First-principles data

amorphous oxide with a metal composition of In:Ga:Zn = 1:3:2, 12 In atoms, quenched structure 4, no defects; r²SCAN (remark: not checked against measurements; a learned potential made the glass); standard deviation over atoms of the initial-state In 1s shift 0.29 eV; lowest initial-state In 1s binding-energy shift (relative to their mean) -0.41 eV; highest initial-state In 1s binding-energy shift (relative to their mean) 0.63 eV
a-InGaZnO4 (low density, 4.75 g/cc), 24 In atoms, quenched structure 4, no defects; r²SCAN (remark: not checked against measurements; a learned potential made the glass); standard deviation over atoms of the initial-state In 1s shift 0.35 eV; lowest initial-state In 1s binding-energy shift (relative to their mean) -0.71 eV; highest initial-state In 1s binding-energy shift (relative to their mean) 0.71 eV
amorphous In-Ga-Zn oxide (In:Ga:Zn = 2:1:2), 28 In atoms, defect-free, quenched sample 1; r²SCAN (remark: not checked against measurements; a learned potential made the glass); standard deviation over atoms of the initial-state In 1s shift 0.23 eV; lowest initial-state In 1s binding-energy shift (relative to their mean) -0.51 eV; highest initial-state In 1s binding-energy shift (relative to their mean) 0.51 eV